{"formula": "triclinic Zn2ScSbSO5", "sg": "No. 1", "xc": "LDA", "computed bandgap energy [eV]": 1.47}
{"formula": "tetragonal Rb4SSe", "sg": "No. 123", "case": "-0.5% (001) biaxial strain", "xc": "HSE03+SOC", "computed bandgap energy [eV]": 2.51}
{"formula": "tetragonal Li2CsBr3", "sg": "No. 115", "xc": "HSE06", "computed bandgap energy [eV]": 5.77}
{"formula": "rhombohedral NiCoHfSi3", "sg": "No. 160", "case": "-1% (0001) biaxial strain", "xc": "r²SCAN", "computed bandgap energy [eV]": 0.00}
{"formula": "Li4SrBi2", "sg": "R-3m", "xc": "PBEsol", "computed bandgap energy [eV]": 0.44}
{"formula": "trigonal PtNb2S4Se2", "sg": "No. 156", "xc": "rev-vdW-DF2", "computed bandgap energy [eV]": 0.00}
{"formula": "hexagonal SiC (silicon carbide)", "sg": "No. 187", "case": "ε_[0001] = -1%, uniaxial", "xc": "evGW0@r2SCAN", "computed bandgap energy [eV]": 2.60, "measured": "unstrained SiC (6H, P63mc): band gap 3.02 eV (low temperature)"}
{"formula": "Mg2LaZn2", "sg": "I4/mmm", "case": "-3% biaxial strain in the (110) plane, other dimensions held", "xc": "HISS+SOC", "computed bandgap energy [eV]": 0.00}
{"formula": "orthorhombic Cd3Mg2S2Te3", "sg": "No. 44", "xc": "HSE06", "computed bandgap energy [eV]": 1.71}
{"formula": "tetragonal Ge2C", "sg": "No. 119", "case": "constrained to the Si2C lattice", "xc": "vdW-DF-cx", "computed bandgap energy [eV]": 0.00}
{"formula": "rhombohedral BaAs2Te4", "sg": "No. 166", "xc": "HSE06", "computed bandgap energy [eV]": 0.60}
{"formula": "tetragonal AlCu6Zr", "sg": "No. 123", "case": "constrained to the ZrNi6Al lattice", "xc": "rSCAN", "computed bandgap energy [eV]": 0.00}
{"formula": "orthorhombic SnGeO4", "sg": "No. 65", "case": "+1.5% (001) biaxial strain", "xc": "WC", "computed bandgap energy [eV]": 0.85}
{"formula": "rhombohedral In5NP4", "sg": "No. 160", "xc": "PBEsol", "computed bandgap energy [eV]": 0.00}
{"formula": "ZnCd2C3N6", "sg": "C2/m", "case": "+2% biaxial strain in the (010) plane, other dimensions held", "xc": "r²SCAN", "computed bandgap energy [eV]": 2.58}
{"formula": "VPd3Au2", "sg": "Cmmm", "xc": "optB86b-vdW", "remark": "not the ground state", "computed bandgap energy [eV]": 0.00}
{"formula": "rhombohedral AuNiIrBa", "sg": "No. 160", "case": "constrained to the BaIrNiCu lattice", "xc": "PBEsol+DMFT", "computed bandgap energy [eV]": 0.00}
{"formula": "orthorhombic CGe7", "sg": "No. 25", "xc": "GFN1-xTB (tight binding)", "computed bandgap energy [eV]": 0.00}
{"formula": "ZrCuGa", "sg": "P-6m2", "xc": "HSE06", "computed bandgap energy [eV]": 0.00}
{"formula": "cinnabar cadmium telluride", "xc": "AM05", "remark": "doubtful: the gap is so narrow that the bands may be crossed or inverted", "computed bandgap energy [eV]": 0.08, "measured": "CdTe (phase not stated): band gap 1.5 eV (bulk crystal)"}
{"formula": "YCuS2", "sg": "P3m1", "xc": "DD-RSH-CAM", "computed bandgap energy [eV]": 2.84}
{"formula": "trigonal SrCd2As2", "sg": "No. 164", "xc": "HSE12", "computed bandgap energy [eV]": 1.14}
{"formula": "Ag4CuAu3As4", "sg": "I-42m", "xc": "HSE06", "computed bandgap energy [eV]": 0.00}
{"formula": "orthorhombic InS (indium monosulfide)", "sg": "No. 58", "xc": "r2SCAN0", "computed bandgap energy [eV]": 3.08, "measured": "band gap 2.07 eV (orthorhombic, 4.2 K)"}